First-principles data

α-cristobalite SiO2(101) slab bearing 4.9 single silanols (≡Si-OH) per square nanometer of surface, band of the symmetric Hf-Cl stretch of Cl bonded to Hf (mixed with the skeletal bend at Hf bonded to three Cl and three O; one mode per cell) at the reacting site after the step Ta-O-H* + HfCl4 → Ta-O-HfCl3* + HCl (earlier: TaCl5 binds at O-H and loses Cl as HCl, then H2O replaces the grafted group's Cl with OH, releasing HCl (four times)), 1.6 nm² supercell; rev-vdW-DF2 (remark: such values missed their lab check in r2SCAN+rVV10; the product may have lower forms; less sure, as it couples to atoms that were held); harmonic frequency 328 cm-1